{"formula": "GaInSe₄Tl₂(110) slab", "sg": "No. 10", "case": "17.0 Å thick film", "xc": "PBEsol", "mean distance to the nearest neighbour [Å]": 2.639, "distance between the film's outermost nuclei [Å]": 16.92, "shortest distance between two atoms [Å]": 2.423}
{"formula": "C₈Si₅Zr₃", "sg": "No. 81", "case": "P substitutional on Si (site 4 of 4), sublattice concentration 1/10", "xc": "r2SCAN", "calculated widest gap near the Fermi level [eV]": 0.512, "calculated gap between filled and empty levels [eV]": 0.000}
{"formula": "wurtzite AlN", "sg": "P63mc", "case": "(10-10) surface, 10.8 Å film", "xc": "HSE06@PBE", "electron affinity [eV]": 2.63, "measured": "AlN (wurtzite, P63mc): electron affinity 1.9 eV (298 K)"}
{"formula": "rocksalt OZn(001) slab", "sg": "No. 225", "case": "6.5 Å thick film", "xc": "rigid-ion Morse (force field)", "surface energy [J/m²]": 1.01}
{"formula": "HfSe2", "sg": "P63/mmc", "case": "sheet, 2 layers", "xc": "PBE+D3(BJ)", "ionization potential [eV]": 6.07}
{"formula": "ZrSb", "sg": "P213", "case": "(001) surface, 8.4 Å film", "xc": "BLYP", "work function [eV]": 3.40}
{"formula": "Cd2HgS2Se", "sg": "P3m1", "xc": "PET-OMat-S (machine-learned potential)", "shear modulus (Hill average) [GPa]": 15.99, "Young's modulus (Hill average) [GPa]": 43.24, "elastic constant C11 [GPa]": 75.35, "elastic constant C12 [GPa]": 37.60, "elastic constant C13 [GPa]": 32.73, "elastic constant C33 [GPa]": 81.40}
{"formula": "GeSiTi₂Y₂", "sg": "No. 99", "case": "Ga substitutional on Ge, sublattice concentration 1/4", "xc": "LDA", "substitution energy [eV]": 1.05}
{"formula": "SrPtIn2", "sg": "Cmcm", "case": "(001) surface, 3.9 Å film", "xc": "WC", "remark": "doubtful: it includes the strain energy of another functional's geometry", "surface energy [J/m²]": 1.11}
{"formula": "GeO₆Si₂", "sg": "No. 21", "xc": "MACE-MPA-0 (machine-learned potential)", "volume [Å³ per atom]": 14.8}
{"formula": "Co₄NbTi", "sg": "No. 216", "case": "W substitutional on Nb, sublattice concentration 1/4", "xc": "PBE", "density of states within about 0.4 eV of the Fermi level [states/eV per atom]": 1.544, "spin polarisation near the Fermi level [%]": -10.84, "largest spin moment on one atom [μB]": 0.434}
{"formula": "ClINi", "sg": "No. 160", "xc": "rev-vdW-DF2", "volume [Å³ per atom]": 24.0}
{"formula": "AlO₄P", "sg": "No. 4", "xc": "LDA", "calculated band gap [eV]": 5.33, "measured": "AlO4P (phase not stated): optical gap 8.1 eV"}
{"formula": "Cd₄MgSTe₄", "sg": "No. 8", "xc": "LDA", "calculated smallest direct gap [eV]": 0.761}
{"formula": "CCoO₃", "sg": "No. 167", "case": "B substitutional on C, doped with 25% boron", "xc": "r2SCAN", "remark": "not the ground state", "net spin moment of the cell [μB]": 13, "largest spin moment on one atom [μB]": 2.906}
{"formula": "GeSb₂Sn(110) slab", "sg": "No. 122", "case": "11.5 Å thick film", "xc": "PBEsol", "remark": "doubtful", "density of states within about 0.2 eV of the Fermi level [states/eV per atom]": 0.460}
{"formula": "O₂TeZn₃", "sg": "No. 36", "xc": "TASK", "calculated band gap [eV]": 1.71}
{"formula": "Pb2SSe", "sg": "R-3m", "case": "neutral Se vacancy, 52-atom cell, from the pure elements", "xc": "PBEsol", "remark": "doubtful", "formation energy [eV]": 2.07}
{"formula": "CsMo₃Se₃", "sg": "No. 176", "xc": "HSE06", "calculated widest gap near the Fermi level [eV]": 0.478, "calculated gap between filled and empty levels [eV]": 0.478}
{"formula": "AsMn(100) slab", "sg": "No. 62", "case": "10.8 Å thick film", "xc": "PBE", "net magnetic moment [μB per atom]": 1.23}
{"formula": "Ge₂NbSi₂Ti₃", "sg": "No. 47", "case": "Sb substitutional on Si, doped with 12.5% antimony", "xc": "PBEsol", "lattice constant a [Å]": 3.611, "lattice constant b [Å]": 4.567, "lattice constant c [Å]": 7.533, "mean distance from the doped site to its 12 nearest neighbours [Å]": 2.936, "change in volume per atom [%]": 2.253}
{"formula": "Ag", "sg": "Fm-3m", "case": "neutral C interstitial, 27-atom cell", "xc": "WC", "remark": "doubtful", "density of states within about 0.4 eV of the Fermi level [states/eV per atom]": 0.297}
{"formula": "Au₂S", "sg": "No. 224", "case": "neutral Au-on-S antisite, 24-atom cell, Au-rich growth conditions", "xc": "PBEsol+D3", "remark": "doubtful: it includes the strain energy of another functional's geometry", "formation energy [eV]": 5.69}
{"formula": "GeSiTi₂(010) slab", "sg": "No. 12", "case": "5.5 Å thick film", "xc": "PBE", "mean distance to the nearest neighbour [Å]": 2.639, "distance between the film's outermost nuclei [Å]": 3.943, "shortest distance between two atoms [Å]": 2.566}